Crystal, Symmetry, Case, Method, Remark, Result
gallium(III) nitride (GaN), -, "complex of scandium replacing gallium and an interstitial hydrogen atom, M_tot = 1 μ_B at q = 0, M_tot = 0 μ_B at q = -1", HSE, one charge is never the lowest (negative U); the pair isn't bound at some charges; such values missed their lab check, 0 K emission peak width (FWHM) for capture of a VBM hole by the -1 charge state 0.42 eV
beta-gallia, C2/m, "interstitial nitrogen atom, M_tot = 1 μ_B at q = +4, M_tot = 0 μ_B at q = +3", DD-r2SCAN, the same atoms are lower as another defect; such values missed their lab check, emission linewidth at 0 K for electron capture by the +4 charge state 0.71 eV
monoclinic hafnium dioxide, -, "carbon replacing oxygen, at the O site with 4 Hf neighbors (average distance 2.20 Å), spin moment 1 μB in the -1 charge state and 0 μB in the -2 charge state", r²SCAN, one charge is never the lowest (negative U); such values missed their lab check, emission linewidth at 0 K for electron capture by the -1 charge state 0.49 eV
alpha-aluminium oxide, R-3c, "bromine replacing oxygen, spin magnetic moments of 1 and 0 μB in charge states +2 and +1, respectively, metastable in charge state +1", r²SCAN, one charge is never the lowest (negative U); such values missed their lab check, emission linewidth at 0 K for electron capture by the +2 charge state 0.66 eV
diamond cubic Si, Fd-3m, "interstitial H next to interstitial O, net spin 0 μB at charge +1 and 1 μB at charge 0", HISS, one charge is never the lowest (negative U); such values missed their lab check, emission linewidth at 0 K for electron capture by the +1 charge state 0.09 eV; 0 K emission peak width (FWHM) for capture of a VBM hole by the 0 charge state 0.18 eV
4H-carborundum, -, "vanadium replacing silicon, at the k site of Si, total magnetic moment 1 μ_B for q = 0 and 2 μ_B for q = -1", HISS, such values missed their lab check, emission linewidth at 0 K for electron capture by the 0 charge state 0.47 eV; 0 K emission peak width (FWHM) for capture of a VBM hole by the -1 charge state 0.46 eV
m-zirconium oxide, -, "mercury replacing zirconium, spin magnetic moments of 1 and 0 μB in charge states +1 and 0, respectively, metastable in charge state +1", DD-r2SCAN, such values missed their lab check, emission linewidth at 0 K for electron capture by the +1 charge state 0.52 eV
α-quartz SiO2, P3221, "As on Si's site next to a vacancy of O, net spin 1 μB at charge 0 and 0 μB at charge -1", r²SCAN, such values missed their lab check, 0 K emission peak width (FWHM) for capture of a VBM hole by the -1 charge state 0.60 eV
β-Si3N4, P63/m, "interstitial C, net spin 2 μB at charge 0 and 1 μB at charge -1", r²SCAN, such values missed their lab check, emission linewidth at 0 K for electron capture by the 0 charge state 0.47 eV
hexagonal La2O3, P-3m1, "Mn on La's site, net spin 3 μB at charge +1 and 4 μB at charge 0, in a metastable form at charge 0", HISS, one charge is never the lowest (negative U); such values missed their lab check, emission linewidth at 0 K for electron capture by the +1 charge state 0.66 eV
gallium(III) arsenide (GaAs), -, "platinum replacing gallium, M_tot = 1 μ_B at q = 0, M_tot = 0 μ_B at q = -1", DD-r2SCAN, the spin is unsure; a lower electronic state was found; such values missed their lab check, emission linewidth at 0 K for electron capture by the 0 charge state 0.09 eV; 0 K emission peak width (FWHM) for capture of a VBM hole by the -1 charge state 0.11 eV
zinc blende Si0.5Ge0.5, F-43m, "cobalt replacing silicon, atomically ordered alloy, net magnetization 1 μB/cell (q = 0), 2 μB/cell (q = -1)", HSE, may be a broken-symmetry spin state; such values missed their lab check, emission linewidth at 0 K for electron capture by the 0 charge state 0.08 eV